According to DFT (PBEsol), NbO₄Y (P2₁/c, No. 14) (remark: doubtful) has an average electron effective mass of 0.66 m_0.